Simulation summary

When the asymmetric 48.9° grain boundary (1 -4 0)/(-10 -2 7) (Σ51) in CsCl-type OsAl is calculated with PBEsol with spin–orbit coupling + Landauer transport (remark: the same calculation in r2SCAN missed its lab check on pure metals' clean boundaries; a lower structure may exist), the specific resistance (resistance × area) is 1.75 fΩ m², the electron reflection coefficient R (mean), (1 4̄ 0) side incidence is 67.9 %, the electron reflection coefficient R (mean), (1̄0 2̄ 7) side incidence is 68.7 % and the areal Landauer conductance is 0.3899 ×10¹⁵ S/m².

When an O atom (bonded to 1 In and 3 Zn; 2.63 Å from the defect) at an O vacancy (charge 0; the missing O was bonded to 1 In and 3 Zn; nearest metals Zn at 1.6 Å, In at 1.7 Å, Zn at 1.8 Å, Zn at 2.8 Å and Zn at 3.3 Å) in non-crystalline InGaZnO₄ is calculated with r2SCAN (remark: such values missed their lab check; a learned potential made the glass; includes a lasting rearrangement of the glass; the sign means little, as η is near 1), the ¹⁷O NMR quadrupolar coupling parameter C_Q is -1.56 MHz and the quadrupole asymmetry parameter η is 0.98.

When a Ga atom (bonded to 5 O; to 4 O without the defect; 3.84 Å from the defect) at interstitial H (charge -1; as H on metal; nearest metals In at 1.8 Å, In at 2.1 Å, In at 2.8 Å, In at 2.8 Å and In at 2.8 Å) in amorphous indium gallium zinc oxide with an atomic ratio of In:Ga:Zn = 10:1:1 is calculated with r2SCAN (remark: not checked against measurements; a learned potential made the glass; usually not the lowest form at this charge; without the cell's charged background, about 0.2 eV higher per unit of positive charge; with the core hole its sign may differ), the Ga 1s binding energy shift in the initial-state approximation, relative to the Ga mean in the pristine film is -0.27 eV and the Ga 1s binding energy shift in the initial-state approximation, relative to the same atom without the defect is -0.30 eV.

We ran r2SCAN+rVV10 on one HCl molecule in glassy SiO₂ (lowest-energy interstitial site of one cell, centre 3.11 Å from the nearest pristine host atom, shortest contact with the host H···O 1.85 Å, static configuration) (remark: a learned potential made the glass) and found that its sum of the net Bader charges of the molecule's atoms is -0.01 e, its internuclear distance of the molecule's bond is 1.294 Å, its maximum host-atom displacement is 0.09 Å and its strain energy E_strain of the host glass is 0.03 eV.

When an O vacancy near the SiO₂/Si₀.₇₅Ge₀.₂₅(001) interface, Si₀.₇₅Ge₀.₂₅ coherently strained to Si (2.0 Å into the amorphous SiO2 from interface 1, total charge 0, reaction: Si-Si + H2 → Si-H + H-Si) is calculated with r2SCAN (remark: one path at one site in one model; may include a change elsewhere in the stack; the reactants have a lower arrangement; not checked against measurements), the E_IS − E(site⁰) − E(H₂, gas) is 0.21 eV.

We ran r2SCAN + T-matrix and Boltzmann transport on the point defect Asᵢ in zincblende BP (q = -1, without phonon-carrier scattering) (remark: this method missed its lab check on dopants that give free carriers) and found that its defect concentration giving Δκ_L/κ_L,0 = −10% at 300 K is 9.2e+17 cm⁻³ and its defect concentration giving Δκ_L/κ_L,0 = −50% at 300 K is 2e+19 cm⁻³.

When a Si dangling bond (backed by three C) near the interface of nitrided SiO2 on the polar faces of 4H-SiC (0.7 Å into the 4H-SiC from interface 1, the Si face, (0001), of 4H-SiC against nitrided SiO2, total charge 0, reaction: Si• + H2 → Si-H + H) is calculated with LC-ωPBE (remark: one path at one site in one model; the same calculation in HSE06 missed its lab check), the energy barrier from the initial state to the transition state is 0.57 eV.

We ran r2SCAN on an O vacancy with added 2 H near the interface of amorphous Al2O3 on bixbyite In2O3(001) (5.2 Å into the amorphous Al2O3 from interface 1) (remark: one site in one model; a nearby site is lower; a lower state of another sort isn't counted; a lower structure may be missing; the passivant doesn't stay bonded at the defect; includes a wider rearrangement of the stack; not checked against measurements) and found that its binding energy (positive if bound) relative to 2 separate atoms of interstitial H 4.9 Å into the amorphous Al2O3 (Fermi level at the VBM of bixbyite In2O3) is 1.16 eV.

We ran HSE06-D3(BJ)//r2SCAN+rVV10 on the reaction HfCl4 → HfCl3* + Cl* (dissociative adsorption) on bare InAs(110) (1.57 nm² cell) (remark: not checked against measurements) and found that its ΔE_ads before reaction (negative if bound) is -1.54 eV and its ΔE_rxn from the separated reactants to the product is -1.16 eV.

We ran HSE06 on the point defect La_Zr in monoclinic ZrO₂ (charge +1, spin 1, about C1 symmetry, nucleus: Zr with 7 O at 2.01 to 2.35 Å, 2.13 Å from the atom with the most spin) (remark: a lower, rearranged state exists; the isotropic part is numerically unsure by about 3 MHz; the isotropic part lacks core polarization) and found that its a_iso(⁹¹Zr) is 7.62 MHz.

We ran optB88-vdW//rev-vdW-DF2 on the RhCl(PF₃)₂* + AlCl₃* → Rh(PF₃)₂* + AlCl₄* step on the (110) surface of RhAl with mixed Al/Rh termination (remark: this method puts whole depositions too far uphill) and found that its reaction energy at infinite separation of the adsorbed species is -0.52 eV.

When Cl occupying the oxygen site in amorphous 1:3:2 In-Ga-Zn oxide (O site, original bond lengths 1.85 Å (Ga), 2.09 Å (In), 2.09 Å (In)) is calculated with HSE06 (remark: a learned potential made the glass; not checked against measurements; one site in one model; in a larger cell the conduction band may take its electrons), the E_c − ε(+1/−1) is -0.27 eV.

We ran r2SCAN on interstitial boron (Bᵢ) diffusion in NiSi (Pnma, #62) (remark: not checked against measurements; a lower path may have been missed) and found that its diffusion barrier along [100] without ZPE correction is 0.95 eV and its ZPE-corrected diffusion barrier along [100] is 0.95 eV.

We ran HSE06 on r2SCAN geometries on an O atom (bonded to 2 In and 1 Ga; to 2 In and 2 Ga without the defect; 3.87 Å from the defect) at an O vacancy holding two H (charge +2; as one H on metal and a hydroxyl; the missing O was bonded to 2 In and 1 Ga; nearest metals Ga at 1.9 Å, In at 2.3 Å, In at 2.3 Å, Ga at 3.6 Å and In at 3.7 Å) in amorphous ternary oxide containing indium and gallium in a mole ratio of 1 to 1 (remark: such values missed their lab check; a learned potential made the glass) and found that its ¹⁷O NMR quadrupolar coupling parameter C_Q is 5.33 MHz.

We ran HSE06 ΔSCF on r2SCAN+rVV10 geometries on a surface Mg atom (bonded to 5 O, and to O of the adsorbate; 0.1 Å above the adsorbate-free surface's top heavy atom; one of 2 alike) beside adsorbed atomic O on clean (100) surface of MgO (adsorbed at an areal density of 0.71/nm²) and found that its Mg 2p3/2 core-level shift with respect to the substrate line is 0.90 eV.

We ran PBEsol on MoSi₂ (I4/mmm, #139) (C11b crystal, shear plane (011), shear direction [100], cell otherwise free to relax) (remark: not checked against measurements; in r2SCAN an instability sets in before the peak) and found that its shear strain (engineering) at peak stress is 18.5 %.

When F on O's site next to interstitial H in monoclinic HfO2 (P21/c) (charge -2, on the O site with 4 Hf at 2.14 to 2.25 Å, atom: F with 3 Hf at 2.09 to 2.33 Å and 6 O at 2.39 to 2.69 Å, part of the defect) is calculated with PBEsol ΔSCF on r2SCAN geometries (remark: such values missed their lab check, which had only other elements; less sure, as charge may have moved towards the hole), the F 1s core-level shift with respect to F_O in the +1 charge state is -1.92 eV.

We ran RPBE//rev-vdW-DF2 on Al(hfac)(CH3) adsorbed on Al-terminated θ-CuAl2(001) (hfac: hexafluoroacetylacetonate) (remark: the same calculation in rev-vdW-DF2 missed its lab check) and found that its ΔE_f (vs. Al(s), CH₄(g), H₂O(g), HF(g), H₂(g)) is 9.68 eV.

When the reaction HfI4 → HfI3* + I* on a-Al₂O₃ slab with 7.2 surface OH per nm² (1.11 nm² supercell) is calculated with optB88-vdW//r2SCAN+rVV10 (remark: r2SCAN+rVV10 missed its lab check on barriers; includes a surface proton's move; one patch of a glass that a learned potential made; other bonds change too; the slab has a lower form), the energy barrier with respect to the adsorbed state is 0.22 eV.

We ran rev-vdW-DF2 on the reaction Ru(acac)2(CO)* → Ru(acac)2* + CO* on Ru/Si-terminated CsCl-type RuSi(110) (acac: acetylacetonate) (remark: this method puts whole depositions too far uphill) and found that its reaction energy at infinite separation of the adsorbed species is -0.23 eV.

We ran HSE06 on the Mnᵢ-B_Si associate in Si-I (charge +1, spin 5/2, about C3v symmetry, nucleus: Mn with 1 B at 2.21 Å and 9 Si at 2.48 to 2.82 Å, part of the defect and with the most spin) (remark: transition-metal guests' couplings missed their lab check; the orbital term is left out, and may be large) and found that its A_iso(⁵⁵Mn) is -90.6 MHz and its uniaxial hyperfine parameter b of manganese-55 (defined by A∥ = a + 2b) is -0.49 MHz.

We ran r2SCAN+rVV10//rev-vdW-DF2 on splitting of Ru(CO)₃* into co-products Ru(CO)₂* and CO* on the (101̄1) face of ruthenium (remark: this method puts whole depositions too far uphill; a ligand is bound by another atom than usual) and found that its reaction energy at infinite separation of the adsorbed species is -0.81 eV.

We ran r2SCAN-D4//ωB97X-D3(BJ) on the gas-phase DEA reaction HfI₃ + e⁻ → HfI₂ + I⁻ (remark: not checked against measurements) and found that its thermodynamic threshold energy at 0 K is 0.88 eV.

When the gas-phase protolysis NbI5 + N2H4 → Nb(NH2NH)I4 + HI is calculated with ωB97M-V//ωB97X-D3(BJ) (remark: this method missed its lab check on activation energies), the relative enthalpy ΔH of the singlet TS in step 1 of 2 at 298 K (separated reactants as zero) is -58.3 kJ/mol.

We ran ωB97M-V//ωB97X-D3(BJ) on the gas-phase ion-pair formation e⁻ + EtCHO → C2H5⁺ + HCO⁻ + e⁻ (parent molecule: propanal) (remark: not checked against measurements) and found that its thermodynamic threshold energy at 0 K is 11.18 eV.

When H bound to the C vacancy in TaC (Fm3̄m, #225) (nearest neighbors of H: 6 Ta) is calculated with r2SCAN+rVV10 on rescaled r2SCAN geometries (remark: not checked against measurements), the interstitial H–vacancy binding energy without zero-point correction (positive = attractive) is 2.03 eV and the trapping energy of interstitial hydrogen at the vacancy (positive if trapping is favourable, including r2SCAN zero-point energy) is 2.22 eV.

We ran r2SCAN+rVV10 on polar Pca2₁ ZrO₂ containing Mg on 3.12% of cation sites together with compensating O-site vacancies on 1.56% of O sites ((111) thin film under +1% epitaxial strain, equal biaxial, one Zr₃₁MgO₆₃ SQS supercell, single-domain, Cartesian 1 along the longest lattice vector of the polar cell, 3 along +P with fluorite as the zero of polarization) (remark: not checked against measurements) and found that its effective piezoelectric coefficient d33,f of a clamped film along the film normal is -1.01 pm/V.

When the vapor-phase conversion of BBr₃ and SiH₃ into BBr₂ and SiH₃Br by an abstraction mechanism is calculated with transition-state theory with Eckart tunneling on ωB97M-V//ωB97X-D3(BJ), the log10 of the high-pressure-limit rate constant (cm³ molecule⁻¹ s⁻¹) at 100 °C is -18.0, the log10 of the high-pressure-limit rate constant (cm³ molecule⁻¹ s⁻¹) at 200 °C is -17.1, the log10 of the high-pressure-limit rate constant (cm³ molecule⁻¹ s⁻¹) at 300 °C is -16.5 and the log10 of the high-pressure-limit rate constant (cm³ molecule⁻¹ s⁻¹) at 400 °C is -16.0.

When the etch step Cl2(g) → Cl (on a further Ge) + Cl (on a further Si), with the surface's Si-Ge parted (the first reaction of Cl2 near the Si-Ge dimer bond of (*Ge)2(*GeH)SiH) on Si₀.₅Ge₀.₅(100)-(2×1) with one H per dimer atom (reactant-state bonds at one Ge centre: r(Ge–H) = 1.54 Å, r(Ge–Si) = 2.40/2.41/2.44 Å, cell area = 1.22 nm²) is calculated with transition-state theory on r2SCAN+rVV10 (remark: this method missed its lab check on barriers; another bond may react more easily; one random arrangement of the alloy), the common logarithm of the reaction frequency per free site in s⁻¹ at 25 °C, gas supplied at 1 Torr is 1.0, the common logarithm of the reaction frequency per free site in s⁻¹ at 250 °C, gas supplied at 1 Torr is 1.6, the common logarithm of the reaction frequency per free site in s⁻¹ at 600 °C, gas supplied at 1 Torr is 2.1, the log10 k_ads→TS (s⁻¹) at 25 °C, adsorbed state as reactant is 7.1, the log10 k_ads→TS (s⁻¹) at 250 °C, adsorbed state as reactant is 9.2 and the log10 k_ads→TS (s⁻¹) at 600 °C, adsorbed state as reactant is 10.3.

When an In atom (bonded to 6 O; 3.89 Å from the defect) at an O vacancy holding one H (charge -1; as H on metal; the missing O was bonded to 3 In; nearest metals In at 2.1 Å, In at 2.1 Å, In at 2.2 Å, Ga at 3.3 Å and In at 3.3 Å) in amorphous indium gallium zinc oxide with an atomic ratio of In:Ga:Zn = 2:1:2 is calculated with HSE06 on r2SCAN geometries (remark: such values missed their lab check, which had only other elements; a learned potential made the glass; metals trap two of the electrons, and in HSE06 such forms are almost never as stable as charge +1), the ¹¹⁵In C_Q is 279 MHz.

When a single interstitial Ag atom in a-Ta₄₀W₃₅Si₂₅ (starting positions at the largest voids, after relaxation, mean over sites) is calculated with r2SCAN (remark: a learned potential made the glass), the Q_B(Ag), relaxed site is -0.83 e, the V_Bader(Ag) at the energy minimum is 17.3 Å³, the magnetic moment of Ag at rest (not at a saddle point) is 0.0 μB and the minimum interatomic distance to Ag at its resting site is 2.40 Å.

We ran ωB97X-D3(BJ) on the gas-phase oxidative addition Ir(acac)(CO) + N2H4 → Ir(acac)(NH2)2(CO) (acac: acetylacetonate) and found that its first reactant's Hirshfeld charge on iridium is 0.11 e, its N-N bond length (reacting bond, second reactant) is 1.42 Å, its Mayer bond order for the N-N bond of the second reactant that undergoes reaction is 1.08 and its q(N) (Hirshfeld, reacting atom of reactant 2) is -0.23 e.